Calculated properties

compound & symmetry & system & theory & remark & largest on-site spin moment [μ_B] \\
\hline
Bi₂MnS₄ & I4₁/amd & - & rMS-RPBEl & - & 4.212 \\
MnZnAsO & P4mm & - & HSE12s & - & 4.139 \\
CoMgLiNaF₆ & R3 & - & rVV10+U & - & 2.839 \\
(010)-oriented VZnO₃ surface & Cmcm & film 5.1 angstroms in thickness & r2SCAN+rVV10 & - & 0.742 \\
Al₃Ni₂Co₆Rh & Fmmm & - & HSE06 & - & 2.088 \\
NiTeO4 & Imma & (110) surface, 6.4 Å film & HSE06 & not the ground state & 1.002 \\
(101̄0)-oriented NiSn₂F₆ surface & P3̄ & film 15.2 angstroms in thickness & HSE03 & - & 1.800 \\
(010)-oriented EuH₂ surface & Pnma & film 3.6 angstroms in thickness & PBEsol & - & 6.625 \\